{"formula": "amorphous InGaZnO₄ (a-InGaZnO₄)", "case": "O atom (neighbours Ga at 1.85 Å (which has 4 O), In at 2.13 Å (5 O), In at 2.22 Å (6 O)), sample from quench run 1, no defects, structurally rearranged to lower energy, line broadening of 1 eV, absolute energy scale set by the measured peak of ZnO", "xc": "r2SCAN with half a core hole", "remark": "not checked against measurements; a learned potential made the glass", "peak cross-section of the O K-edge absorption (1st of 3 peaks) [Mb]": 1.20, "peak cross-section of the O K-edge absorption (2nd of 3 peaks) [Mb]": 0.94, "peak cross-section of the O K-edge absorption (3rd of 3 peaks) [Mb]": 0.69}